Computed values

According to band alignment in G0W0 (on r²SCAN's bands), the (001) surface of Ruddlesden-Popper Ba2ZrO4 (space group I4/mmm) has an ionisation energy by G0W0 of 5.15 eV and an electron affinity by G0W0 at the most stable face of -0.06 eV.

According to r2SCAN, Cu2ZnSnTe2Se2 (space group C2) has a volume of 25.8 Å³ per atom.

At the r²SCAN+rVV10 level, the (0001) Sc6Ga2O surface (space group P-3m1, #164) shows a surface energy of 1.50 J/m².

At the r²SCAN, against HSE06's band edges level, an interstitial C atom (C_i) in Ag2ZnIn2S5 (space group Cm, #8) shows a defect's donor level, below the conduction-band bottom of 1.16 eV and a defect's deepest level, from the nearer band edge of 0.09 eV.

At the r2SCAN level, a neutral N vacancy in LuTi7N8 (space group Fm-3m) shows a change of the net moment by a vacancy of 0.00 μB.

At the HSE06 with spin-orbit coupling where it matters, at 300 K level, pyrochlore Y2Ge2O7 (space group Fd-3m, #227) shows a density-of-states mass of the electrons in HSE06 of 0.34 mₑ.

At the r²SCAN+rVV10 level, Sc5As4Te (space group P63/mmc) shows a volume of 21.2 Å³ per atom.

According to the study of a defect (r²SCAN, against HSE06's band edges), a substitutional Ga impurity at the Ge site (Ga_Ge) in ordered Sn0.25Ge0.5Si0.25 (space group I-42d, #122) has a defect's formation energy in mid-gap, under the growth that favours it of -0.03 eV.

According to r2SCAN, Li2Zn3Ge6O16 (space group P21, #4) has a bulk modulus of 151 GPa.

According to r²SCAN+rVV10, CdInAsS (space group R3m, #160) has a shear modulus of 23 GPa and a Young's modulus of 61 GPa.

At the r²SCAN+rVV10 level, skutterudite Sn3Ir2Se3 (space group R-3) shows a volume of 22.7 Å³ per atom.

At the r2SCAN level, La2WN3 (space group C2/m, #12) shows a density of 8.93 g/cm³, an energy above competing phases of 54 meV/atom, a cohesive energy of 6.33 eV/atom and a states at Fermi level of 0.39 per eV per atom.

According to r²SCAN+rVV10, Sc5Pb3 (space group P63/mcm, #193) has a density of 7.33 g/cm³, an energy above competing phases of -73 meV/atom, a cohesive energy of 4.41 eV/atom and a states at Fermi level of 0.57 per eV per atom.

According to r²SCAN+D4, Ge4As2Te7 (space group R-3m, #166) has a volume of 27.2 Å³ per atom.

At the r2SCAN level, TiCo5 (space group Cmmm, #65) shows a volume of 11.4 Å³ per atom.

At the r²SCAN+rVV10 level, SrZnSnSe4 (space group Ama2) shows an energy of formation of -1.10 eV per atom.

At the r2SCAN level, Ti3MoAl2 (space group P-3m1, #164) shows a bulk modulus of 146 GPa.

According to r2SCAN, the (10-2) LiNb5O8 surface (space group P21/c, #14) has a work function of 3.57 eV.

According to r²SCAN+rVV10, Hf2S (space group P63/mmc, #194) has a net moment of 0.00 μB per atom.

At the r2SCAN level, ordered Sn0.75Si0.25O2 (space group P3221, #154) shows a net moment of 0.00 μB per atom.

According to r2SCAN, Hf3TiIn2C2 (space group P3m1, #156) has a net moment of 0.00 μB per atom.

According to PBEsol, Co2AsTe2 (space group P63/mmc, #194) has an energy of formation of -0.27 eV per atom.

At the r2SCAN level, V54N (space group P-4m2) (no spin) shows a density of 6.35 g/cm³, a cohesive energy of 4.71 eV/atom and a states at Fermi level of 1.538 per eV per atom.

According to the study of adsorption in HSE06+D4 (starting from r²SCAN's structures), the (110) ordered W0.875Mo0.125 surface (space group Im-3m, #229) has an adsorption energy of CO by HSE06+D4 of -2.38 eV.

At the r2SCAN level, spinel ZnIn2O4 (space group Fd-3m) (gap: HSE06, wavelength: 589, thickness: 500) shows a calculated Kane energy of the transition across the least direct gap of 0.00 eV.

According to r2SCAN, Ba3Ga5 (space group P63/mmc, #194) has a calculated band gap of 0.00 eV.

According to r²SCAN, with faces that a learned potential relaxed and DFT didn't, V4Zn5 (space group I4/mmm, #139) (face: (0 0 1)) has a formation energy of a 5 nm particle, from slabs that a learned potential relaxed and DFT didn't of 0.134 eV per atom.

According to r2SCAN, the (0001) Ba2RhCu surface (space group P63/mmc, #194) (remark: on (0001), next to Ba, Cu and Rh) has a barrier to splitting adsorbed N2 in r2SCAN of 1.99 eV, a barrier to splitting gaseous N2 in r2SCAN of 1.80 eV, an energy of N2's fragments side by side in r2SCAN of 1.60 eV and a transition-state energy for splitting N2 in r2SCAN of 1.797 eV.

At the r2SCAN level, V6CoGa (space group Pm-3, #200) shows a bulk modulus of 204 GPa.

At the r2SCAN level, LiCo2S4 (space group Fd-3m, #227) shows a shear modulus of 9 GPa and a Young's modulus of 27 GPa.

According to the study of doping limits (r²SCAN+rVV10, against HSE06's band edges), ScAlCO (space group R-3m, #166) has a n-type doping limit below the conduction-band bottom of -0.34 eV and a p-type doping limit above the valence-band top of 0.04 eV.

At the r²SCAN+rVV10 level, n = 3 Ruddlesden-Popper Ca4Ti3O10 shows an energy of formation of -3.48 eV per atom. As measured, Ca4Ti3O10 (Pbca) has a formation enthalpy of -5671.8 kJ/mol, or -3.4579 eV/atom (orthorhombic, 298 K).